At the HISS level, W on In's site next to interstitial F in InGaZnO4 [P2/m] (with its cations ordered, on the In site with 6 O neighbours at a mean 2.19 Å, net spin 0 μB at charge +2 and 1 μB at charge +1, in a metastable form at charge +1) (remark: such barriers missed their lab check, and real ones can be far lower) shows a Marcus barrier for conduction-band electron capture by the +2 charge state of 0.00 eV, a classical activation energy for hole capture at charge +1, from the CC diagram of 0.66 eV and a Marcus-theory energy barrier to hole capture, initial charge +1 of 0.51 eV. At the DFT-r2SCAN level, substitutional Pt on the Zr site (PtZr) in HZO [No. 4] (ordered alloy) (remark: the spin is unsure) shows an on-site magnetic moment of Pt in the +3 charge state, integrated over the PAW sphere of 0.33 μ_B, an on-site magnetic moment of Pt in the +1 charge state, integrated over the PAW sphere of 0.34 μ_B and an on-site magnetic moment of Pt in the -1 charge state, integrated over the PAW sphere of 0.62 μ_B. According to rev-vdW-DF2, TaI2 adsorbed on the Al-terminated Al3Ta(110) surface precovered with 17.2 Al atoms/nm² (lateral cell area: 1.4 nm²) (remark: this method missed its lab check on clean surfaces; the surface itself rearranges; an adsorbed state may be short-lived) has a formation energy relative to Ta(s), HI(g) and H2(g) of -2.11 eV and a change in adsorbate binding energy from the clean surface (positive = weakened, negative = strengthened) of 0.41 eV. According to DD-RSH-CAM, an interstitial Mo atom (Mo_i) in 2H-tungsten disulfide [No. 194] (remark: a lower state may be missing; this method missed its lab check on levels) has a no-phonon line energy for electron trapping by the defect in charge state +2 of 1.16 eV, a relaxation energy for electron capture in charge state +2 of 0.07 eV, a PL peak position for radiative electron capture by the +2 charge state of 1.08 eV and an emission linewidth at room temperature for electron capture by the +2 charge state of 0.14 eV. At the rev-vdW-DF2 level, CH2CHCH adsorbed on the mixed aluminum/rhodium-terminated (110) face of RhAl already covered with 5.9 AlCl species per square nanometer (lateral cell area: 1.01 nm²) (remark: an adsorbed state may be short-lived) shows a q_Bader(ads) of -0.87 e, a change in surface work function after adsorption of 0.00 eV and a maximum harmonic vibrational wavenumber of the adsorbate of 3099 cm-1. At the DFT-r2SCAN level, antipolar orthorhombic (Pbca) Hf0.5Zr0.5O2 with Ca on 6.25% of the cation sites and compensating vacancies on 3.12% of the O sites (clamped to the polar phase's (001) plane at 0% biaxial strain, in its own lowest orientation, one quasi-random Hf15Zr15Ca2O62 cell) (remark: not checked against measurements) shows a calculated band gap (counting any defect levels) of 4.20 eV. At the rev-vdW-DF2 with HSE06 band edges level, substitutional Sc on the Ge site (ScGe) in alpha-quartz germanium dioxide [No. 152] (Δμ_i = 0 for all elements, relative to the elemental phases) (remark: not checked against measurements) shows a defect formation energy at mid-gap of -2.68 eV and a stable charge state q at midgap E_F of -1 e. At the DFT-r2SCAN level, oxygen vacancy (V_O) close to the interface between amorphous Hf0.5Zr0.5O2 and amorphous SiO2 (0.3 Å into the amorphous Hf0.5Zr0.5O2 from interface 1, total charge 0, reaction: the O vacancy + H2 → 2 H on its cations) (remark: one path at one site in one model; the H2 is bound to the site; not checked against measurements) shows an activation energy for the reverse reaction, E_a,r of 1.25 eV. At the DFT-HSE06 level, substitutional Br on the N site (BrN) in boron nitride [No. 216] (remark: a charge may not be stable; the host's gap may be too narrow) shows a transition level ε(0/1-) measured from the VBM of 5.66 eV, a transition level ε(0/1-) measured down from the CBM of 0.13 eV, a transition level ε(1-/2-) measured from the VBM of 5.73 eV and a transition level ε(1-/2-) measured down from the CBM of 0.06 eV. At the ωB97M-V//r2SCAN+rVV10 level, CoCp2 adsorbed on Si(111), with one CH3 on each top Si atom (coverage 0.87 per nm², intact) (remark: not checked against measurements) shows an adsorption energy (negative if bound) of -0.43 eV. At the r2SCAN+rVV10//rev-vdW-DF2 level, CH3Br adsorbed on Si-terminated ZrSi2(021) (axes c < a < b) (remark: the same calculation in rev-vdW-DF2 missed its lab check) shows an adsorption energy E_ads (negative = bound) of -0.59 eV and a reaction energy to form it from the gases CH4, HBr and H2 of 0.26 eV. According to r2SCAN + harmonic transition-state theory, a near-interface N dangling bond back-bonded to two Si for Si3N4 on Si(001) (1.6 Å into the amorphous Si3N4 from interface 1, total charge 0, reaction: N-H → bare N + H in a nearby bond) (remark: one path at one site in one model; the bonds that change differ from those named; only H's modes are counted; no tunnelling; not checked against measurements) has a KIE (k_H/k_D) of the forward reaction at 125 °C of 5.8 and a KIE (k_H/k_D) of the forward reaction at 400 °C of 2.9. According to r2SCAN-D4//ωB97X-D3(BJ), the gas-phase dissociative ionization e⁻ + NbCl4(OSiMe3) → NbCl3(OSiMe3)⁺ + Cl + 2 e⁻ (remark: not checked against measurements) has a thermodynamic threshold energy at 0 K of 9.99 eV. At the RPBE level, the •Ge≡Ge3 defect near the GeO2/Ge(001) interface (0.9 Å into the Ge from interface 1, total charge 0, reaction: among the atoms of Ge• + NH3, a step that breaks Ge-Ge and N-H and forms Ge-H and Ge-N) (remark: one path at one site in one model; may include a change elsewhere in the stack; not checked against measurements) shows an energy of the initial state with respect to the neutral dangling bond plus free NH3 of 0.19 eV. At the DFT-HSE06 level, Ni on Si's site in 3C-SiC [F-43m] (3C polytype, charge 0, spin 1, about Cs symmetry, nucleus: C with 3 Si at 1.86 to 1.89 Å and 1 Ni at 1.95 Å, 1.95 Å from the atom with the most spin) shows an isotropic HFCC for ¹³C of 20.2 MHz, an axial component b of the carbon-13 hyperfine tensor (A∥ = a + 2b) of 7.75 MHz, a net spin within the atom's Voronoi cell of 0.158 electrons, a net s-electron spin within the atom's projector augmented-wave sphere of 0.008 electrons and a p contribution to the site's PAW-sphere spin magnetisation of 0.077 electrons. At the DFT-PBEsol level, the band of the rock of CH2 bonded to C and three Ru (one mode per cell) at the reacting site before the step ZnEt* → Zn* + Et* (earlier: ZnEt2 dissociates at its bond to Et) on adsorbate-free Ru(0001) (A_cell = 1.0 nm²) (remark: not checked against measurements) shows an infrared intensity I_⊥ (per cell, field perpendicular to the surface plane) of 0.0 km/mol. At the HSE06//r2SCAN+rVV10 level, the removal of one surface atom as GaF3(g) on GaN(10-10), starting from the clean surface, with 2.0 N per nm² each exchanged for 3 F (A = 0.99 nm² per surface cell) (remark: not checked against measurements; an upper bound) shows a ΔE_removal at the most favorable site found, with any ligands drawn from the surface of 3.80 eV. At the r2SCAN+rVV10 level, an O dangling bond (backed by two Hf) with F in place of the O near the interface of amorphous HfO2 on monolayer MoS2 (z = 1.2 Å into amorphous HfO2, with z = 0 at interface 2) (remark: one site in one model; shallow levels aren't counted) shows a q (stable for all E_F in the 1L-MoS2 gap) of 0.00 e. According to RPBE, isolated Pt(ads) on biaxially strained Mo(110) (ε = −3%, compressive) (remark: not checked against measurements) has an adatom migration barrier for hopping in the most favourable direction of 0.516 eV. At the PBEsol ΔSCF on r2SCAN+rVV10 geometries level, a Si atom (in C3H9Si; bonded to 3 C, and to O of the surface) of reacted SiMe3Cl (split into C3H9Si (on O) and Cl (on La)) on hydroxylated (0001) slab of hexagonal La2O3 (OH coverage: 10.0 nm⁻²) (coverage 0.83 × 10¹⁴ cm⁻²) (remark: not checked against measurements; one of several forms of this termination; the surface is metastable, as it has a lower form; other products may be lower; a little less sure, as it converged slowly) shows a Si 2p3/2 CLS (ref.: Si bonded to 3 C and 1 Cl in gas-phase TMSCl) of -2.68 eV. According to DFT-PBEsol, the band of the C-C stretch of CH bonded to two C and Ir (mixed with the scissor of CH2 bonded to two C; bend of CH bonded to two C and Ir; one mode per cell) at the reacting site after the step O-H* + Ir(MeCp)(chd) → O-Ir(chd)* + MeCpH (chd = 1,3-cyclohexadiene) on α-cristobalite SiO2(101) surface with 4.9 single silanol groups per nm² (A_cell = 1.6 nm²) (remark: not checked against measurements; the product may have lower forms) has an infrared intensity I_⊥ (per cell, field perpendicular to the surface plane) of 1.5 km/mol. According to HISS, a V_N–F pair near the Si3N4/GaN heterointerface on the polar faces (at a depth of 1.4 Å in GaN, measured from interface 1 between its Ga face (0001) and Si3N4) (remark: one site in one model; not checked against measurements) has an energy of reaction for passivation, with the atomic chemical potential fixed by F2 molecules and E_F at the centre of the GaN band gap (negative if energy is released) of -4.58 eV and a ΔE_pass for HF → 1/2 H2 passivation (exothermic < 0), E_F at midgap of GaN of -1.54 eV. At the r2SCAN+rVV10 level, the reaction Al(CH3)3(g) → Al(CH3)2* + CH3* (dissociative adsorption; Al(CH3)2 goes to the Sb atom and CH3 to the Ga atom) at two bonded surface atoms (bare Ga and bare Sb) on unpassivated clean GaSb(110) surface (lateral cell area of 1.58 nm²) shows a net charge of the reacting Sb atom from Bader analysis of the transition state of -0.88 e, a net charge of the reacting Ga atom from Bader analysis of the transition state of 0.61 e, a net charge of the reacting Al atom from Bader analysis of the transition state of 2.25 e and a net charge of the reacting C atom from Bader analysis of the transition state of -0.47 e. At the optB88-vdW//rev-vdW-DF2 level, the dissociation of adsorbed N2H4 into NH2NH* and H* on Rh(111) bearing 1.3 hexafluoroacetylacetonate per nm² (1.57 nm² cell, hfac: hexafluoroacetylacetonate) (remark: the same calculation in rev-vdW-DF2 missed its lab check on clean surfaces' barriers; any barrier to entering the layer is left out) shows a transition-state energy relative to the gas-phase reactant of -1.05 eV. At the one-shot HSE06 on r2SCAN+rVV10 orbitals and geometries level, an isolated slab with 8 metal-atom layers built from bulk ferroelectric Pca21 ZrO2 in the (011) orientation (bulk P along [001], HCl surface density of 1 per 38 Å² on each of the two faces) (remark: not checked against measurements; the bare film is only metastable; it may have no barrier to the lower form; sensitive to the arrangement of H; only metastable) shows an ionisation potential shift relative to the clean slab (measured from the bulk valence band maximum, averaged over the two faces) of 2.07 eV. At the r2SCAN+rVV10 level, the reaction H2(g) + CH3* → H* + CH4(g) (exchange with a surface group; the molecule's H atom bonds to the surface group's C atom, and the rest of the molecule stays on the surface) at a surface Al atom on otherwise bare AlAs(110) (next to an H-covered As atom, in-plane cell area 1.36 nm²) shows a zero-point energy correction to the activation energy from the adsorbed state of 0.00 eV, a ZPE contribution to the saddle-point energy relative to the separated reactants of 0.08 eV, a zero-point energy correction to the adsorption energy before reaction of 0.07 eV and a zero-point vibrational energy (ZPVE) correction to the reaction energy between separated reactants and separated products of 0.16 eV. According to DFT-HSE06, S on Si's site with added H near the HfO2/SiO2/Si0.75Ge0.25(001) interface, with Si0.75Ge0.25 strained to Si (2.5 Å below interface 1 on the Si0.75Ge0.25 side, top SiO2/Si0.75Ge0.25(001) interface) (remark: one site in one model) has a M_tot (spin) for charge state -1 of 0.00 μ_B. At the RPBE level, a single Ga adatom on Ni(111) (remark: the same calculation in r2SCAN+rVV10 missed its lab check on metal adatoms) shows an adatom binding energy relative to the free atom (negative = bound) of -2.963 eV. According to optB88-vdW//rev-vdW-DF2, Cu(cyclo-CCHCHCHCH)* → Cu* + cyclo-CCHCHCHCH* on Cu(111) (remark: the same calculation in rev-vdW-DF2 missed its lab check; an adsorbate's ring lies on the surface, and has nearly left its metal) has an energy barrier for the surface reaction from the adsorbed initial state of 0.63 eV. According to RPBE ΔSCF on r2SCAN+rVV10 geometries, a surface Si atom (bonded to 4 Ni and Si, and to Pt of the adsorbate; 0.1 Å above the adsorbate-free surface's top heavy atom) beside reacted Pt(MeCp)Me3 (split into C2H6Pt (on Ni and Si), C6H7 (on Ni and Si) and CH3 (on Si)) on clean NiSi(010) (Pnma setting, b the shortest axis) (coverage 0.89 × 10¹⁴ cm⁻²) (remark: its lab check passed, but had no case like this; the thin slab distorts; the surface is metastable, as it has a lower form; other products may be lower) has a binding energy of the Si 2p3/2 photoemission line (zero at the Fermi level, calibrated using one measured line) of 99.09 eV and a Si 2p3/2 core-level shift with respect to the substrate line of -0.59 eV. According to r2SCAN on r2SCAN+rVV10 geometries, a surface Al atom (bonded to 3 O, and to Cl of the adsorbate; 0.5 Å above the adsorbate-free surface's top heavy atom) beside reacted WOCl4 (split into Cl2OW (on Al and O) and 2 × Cl (on Al)) on clean α-Al2O3(0001) surface (coverage 0.73 × 10¹⁴ cm⁻²) (remark: other products may be lower) has an initial-state Bader charge of Al (no core hole) of 2.47 e and a final-state Bader charge of Al, including the core-hole charge of 2.90 e. According to RPBE+D4, Al at the coincidence interface between Mo(110) and bilayer graphene (one solute in every 1.12 nm², 16:22 surface cells coincident, 6.2° twist, graphene lattice strained by -0.1% and -2.6%) (remark: not checked against measurements; an idealized interface, with no sites tried inside the graphene; its dispersion energy is unsure; its electronic state is unsure) has a minimum segregation energy over all sites, relative to a substitutional site in bulk Mo (negative if bound) of -0.58 eV.